## AlCuPt2 (Cmmm, No. 65)
PET-MAD-S 1.6 (machine-learned potential) results
compression modulus: 186 GPa

## CuCdY (I4mm, No. 107)
PET-OMAD-S (machine-learned potential) results
compression modulus: 70 GPa